DFT results

LaNi4B in P6/mmm, C on the B site (C_B), 1 of 6 replaced | BEEF-vdW | density of states N(E) averaged over approximately EF ± 0.4 eV 0.584 states/eV per atom
ZrTiVN3 in P3m1 | DFT (PBEsol) | density of states N(E) averaged over approximately EF ± 0.4 eV 0.547 states/eV per atom
Co2FeSi in Fm-3m, W substituting for Si, 1 in 8 | HSE06 hybrid DFT | density of states N(E) averaged over approximately EF ± 0.4 eV 0.191 states/eV per atom | spin polarisation in the vicinity of the Fermi level 82.70 % | total magnetic moment per cell 49.99 μ_B | largest atomic spin magnetic moment 3.351 μ_B
CuAl2-type AgIn2, Na on the Ag site (Na_Ag), doped with 12.5% sodium | r2SCAN meta-GGA | density of states N(E) averaged over approximately EF ± 0.4 eV 0.369 states/eV per atom
Hf4Ir3Cu in I4/mmm, Zr substituting for Hf, 25% Zr | HSE06 hybrid DFT | density of states N(E) averaged over approximately EF ± 0.4 eV 0.423 states/eV per atom
SrAuZn2Sn in I4mm, Ge on the Sn site (Ge_Sn), doped with 20% germanium | rev-vdW-DF2 | density of states N(E) averaged over approximately EF ± 0.4 eV 0.355 states/eV per atom
Fe4Al3B2 in P4/mmm, Co on the Fe site (Co_Fe) (14-fold site), 1 of 16 replaced | DFT (PBEsol) | density of states N(E) averaged over approximately EF ± 0.4 eV 0.515 states/eV per atom
HfTa2NbC4 in Pmm2, neutral missing Nb atom (v_Nb), cell size N_atoms = 32 | SOGGA (remark: doubtful) | density of states N(E) averaged over approximately EF ± 0.4 eV 0.272 states/eV per atom
SiSn in I-4m2, Ge on the Sn site (Ge_Sn) (next to 4 Sn), doped with 20% germanium | r2SCAN+D3(BJ)-ATM | density of states N(E) averaged over approximately EF ± 0.4 eV 0.036 states/eV per atom
Au6Si in P4/mmm, Cu on the Au site (Cu_Au) (site 2 of 3), 1 of 24 replaced | HISS | density of states N(E) averaged over approximately EF ± 0.4 eV 0.254 states/eV per atom
La2Ir4CuGa3 in P-4m2, neutral missing Ga atom (v_Ga) (4-fold site), cell size N_atoms = 30 | HSE06 hybrid DFT | density of states N(E) averaged over approximately EF ± 0.4 eV 0.345 states/eV per atom
HfNbRh6 in P-6m2, Au on the Rh site (Au_Rh) (site 2 of 2), 1 of 18 replaced | r2SCAN+SOC | density of states N(E) averaged over approximately EF ± 0.4 eV 0.783 states/eV per atom
Hf8CN4 in R-3m, Zr on the Hf site (Zr_Hf) (3-fold site), 1 of 32 replaced | BEEF-vdW | density of states N(E) averaged over approximately EF ± 0.4 eV 0.440 states/eV per atom
Mg2NbIn in P4/mmm, neutral missing In atom (v_In), cell size N_atoms = 32 | DFT (PBEsol) | density of states N(E) averaged over approximately EF ± 0.4 eV 0.478 states/eV per atom
TaPt2S3Se3 in P3m1, neutral missing S atom (v_S) (site 2 of 3), cell size N_atoms = 36 | rVV10 | density of states N(E) averaged over approximately EF ± 0.4 eV 0.388 states/eV per atom
Y2Sc4Ge3O2 in I4/mmm, Si on the Ge site (Si_Ge) (9-fold site), doped with 16.7% silicon | r2SCAN+D3(BJ)-ATM | density of states N(E) averaged over approximately EF ± 0.4 eV 0.499 states/eV per atom